DFT results

When Fe2B (tetragonal, I4/mcm) is measured, the density is 7.3 g/cm³.
Task: estimate the r²SCAN result for Fe2B (space group Fddd).
Answer: crystallographic density Dx 7.39 g cm⁻³, energy above the convex hull of competing phases 6 meV atom⁻¹, cohesive energy 5.41 eV atom⁻¹ and Fermi-level density of states 0.53 per eV per atom

Task: estimate the r2SCAN+rVV10 result for Cu2Zn2Ge3I12 (space group C2/m, no. 12).
Answer: bulk modulus K 20 GPa